DFT (r2SCAN) gives Sn₄Cu₃PtCa₂ (P4̄m2) a plasma frequency of 5.40 eV, an RMS Fermi velocity of 7.61 ×10⁵ m/s, an interconnect figure of merit ρλ of 13.5 ×10⁻¹⁶ Ω m², a ħω_p,min of 3.88 eV, an ωp,max of 6.01 eV and a ρλ product along the best axis of 11.1 ×10⁻¹⁶ Ω m².
r2SCAN+rVV10 gives germanium(IV) sulfate (Ge(SO₄)₂) (C2/c) an electron effective mass along c of 0.56 m_e, a me*[010] of 1.1 m_e and an electron effective mass perpendicular to the bc plane of 2.3 m_e.
r2SCAN+rVV10 predicts that Tl2ThPuSe4 (P2/m) has an average Bader volume of Tl of 31.5 Å3, an average Bader volume of Th of 22.7 Å3, an average Bader volume of Pu of 23.0 Å3 and an average Bader volume of Se of 33.6 Å3.
hybrid DFT (HSE06) gives ZnCaBr₄ (Cmcm) a calculated energy gap of 4.6 eV.
r2SCAN+U gives AlCo₅O₈ (R3̄m) a ΔHf of -1.7 eV/atom.
r2SCAN+rVV10 predicts that FeLa₃Sb (Pm3̄m) has an EFG Vzz (La) of 19.4 ×10²¹ V/m², a lanthanum electric field gradient (EFG) asymmetry parameter of 0.00, a La quadrupolar coupling constant CQ (absolute value) of 96.8 MHz, a highest zero-field quadrupole resonance frequency of the La nuclei of 20.7 MHz, an EFG Vzz (Fe) of 0.00 ×10²¹ V/m² and an EFG Vzz (Sb) of 0.00 ×10²¹ V/m².
DFT (r2SCAN) predicts that Ba2Cu6P5 (I4/mmm) has a L* of 60, an a* (CIELAB colour) of 14, a CIELAB b* (+ yellow, − blue) of 12 and a C* value in CIELAB color space of 18.
DFT (r2SCAN) gives Rh₄Ni₂Sc₂B (I4/mmm) an absorption cross section per unit volume of a small sphere in water from 400 to 700 nm of 11 μm²/μm³ and an absorption cross section per unit volume of a small sphere in water from 700 to 1350 nm of 4.7 μm²/μm³.
DFT (r2SCAN) predicts that Sr2MgAu4Zn3 (P-4m2) has an unscreened Drude ħω_p of 5.19 eV, a lowest of the three principal unscreened plasma energies of 4.43 eV, a lowest plasmon excitation energy of 8.43 eV, a −ε1/ε2 at 633 nm of 0.96, a percentage of solar radiation absorbed by an opaque slab of 24 % and a visible light transmittance of a 10 nm film of 32 %.
DFT (r2SCAN) gives PuNp₄S₁₀ (I4/m) a fully spin-polarised energy range at the top of the valence band of 0.45 eV and a fully spin-polarised energy range at the bottom of the conduction band of 1.17 eV.
DFT (r2SCAN) gives barium pyroborate (Ba₂B₂O₅) (P1̄) a shortest B–O bond length of 1.35 angstrom and a shortest Ba–O bond length of 2.61 angstrom.
r2SCAN+U gives Sr2Co(SeO3)2Cl2 (P21/c) a K0 of 59 GPa.
DFT (r2SCAN) predicts that MoTiCu₆Se₈ (P4̄2m) has an EFG Vzz (Ti) of 0.31 ×10²¹ V/m², a titanium electric field gradient (EFG) asymmetry parameter of 0.00, a Ti quadrupolar coupling constant CQ (absolute value) of 1.83 MHz, a highest zero-field quadrupole resonance frequency of the Ti nuclei of 0.393 MHz, an EFG Vzz (Mo) of -2.90 ×10²¹ V/m² and a molybdenum electric field gradient (EFG) asymmetry parameter of 0.00.
DFT (r2SCAN) predicts that Ni₅Sb₂ (C2/m) has an elastic modulus c11 of 246 GPa, an elastic modulus c12 of 130 GPa, an elastic modulus c13 of 122 GPa, an elastic modulus c22 of 200 GPa, an elastic modulus c23 of 145 GPa and an elastic modulus c33 of 266 GPa.
DFT (r2SCAN) predicts that Y₆GeC₂Se₃ (C2/m) has a density of electronic states at εF of 0.093 per eV per atom.
r2SCAN+rVV10 predicts that Zr₂Te₃ (C2/c) has a ΔHf of -1.0 eV/atom.
r2SCAN+rVV10 predicts that NbHfTe₄ (P3̄m1) has a ΔHf of -0.7 eV/atom.
r2SCAN shifted to the HSE06 gap + SOC gives Na5TlSn3 (P21/c) a n (E ∥ c, λ = 589 nm) of 3.43, a refractive index n along [010] at λ = 589 nm of 3.41 and a refractive index n at 589 nm for polarisation normal to (100) of 4.03.
r2SCAN+U predicts that VLi₂Rb₃F₈ (P3̄m1) has an electron band mass of 33.00 m_e.
r2SCAN+rVV10 gives CPO₂NF₂ (I4̄) a mn* parallel to the (001) plane of 12 m_e and an electron effective mass along c of 5.9 m_e.
DFT (r2SCAN) predicts that NiSbAs (Pmn2₁) has an elastic modulus c11 of 157 GPa, an elastic modulus c12 of 51.7 GPa, an elastic modulus c13 of 107 GPa, an elastic modulus c22 of 226 GPa, an elastic modulus c23 of 64.8 GPa and an elastic modulus c33 of 146 GPa.
DFT (r2SCAN) gives In₃CuBa (I4mm) a shear modulus of 28.5 GPa, a Young's modulus (Y) of 71.7 GPa, a negative ratio of transverse to axial strain of 0.26, a ρ of 6.86 g/cm^3, an inverse volume compressibility of 49.3 GPa and a universal anisotropic index of 0.49.
DFT (r2SCAN) predicts that Tb₃SbO₇ (Cmcm) has a shortest Sb–O bond length of 1.97 angstrom and a shortest Tb–O bond length of 2.21 angstrom.
DFT (r2SCAN) predicts that CuPtTi₂ (P2₁/m) has an elastic modulus c11 of 267 GPa, an elastic modulus c12 of 122 GPa, an elastic modulus c13 of 117 GPa, an elastic modulus c22 of 305 GPa, an elastic modulus c23 of 109 GPa and an elastic modulus c33 of 221 GPa.